First-principles data

compound, system, method, remark, result
cyclo-CCCHCHCH/Al3Sc(111) (Al/Sc termination), -, rev-vdW-DF2, -, Bader net charge Q_ads -2.07 e; change in work function due to adsorption of one adsorbate per 1.16 nm² -0.04 eV; upper end of the adsorbate's harmonic vibrational spectrum 3114 cm-1
"Br adsorbed on clean Si(100)-p(2×2) with tilted dimers, 1.7 atoms/nm²", "reaction HBr(g) → Br(surface) + 1/2 H2(g), cell area 1.18 nm²", r2SCAN+rVV10, this method missed its lab check on metals, mean ΔE_rxn from zero up to this coverage -1.94 eV
the product complex of the gas-phase protolysis MoF5 + HCl → MoClF4 + HF, doublet, ωB97M-V//ωB97X-D3(BJ), not checked against measurements, relative enthalpy at 298 K (vs. separated reactants) -25.1 kJ/mol
amorphous In-Ga-Zn oxide (In:Ga:Zn = 3:1:2), "Zn atom (neighbours O at 1.95, 1.96, 2.00 and 2.08 Å; nearest metal Zn at 2.97 Å; 2.32 Å from the defect) at interstitial H (charge +1; as a hydroxyl; nearest metals Zn at 2.3 Å, Zn at 2.3 Å, In at 2.6 Å, In at 2.9 Å and In at 3.0 Å)", LAK on r2SCAN geometries, such values missed their lab check; a learned potential made the glass, nuclear quadrupole coupling constant C_Q of ⁶⁷Zn 28.1 MHz; asymmetry parameter of the nuclear quadrupole interaction 0.19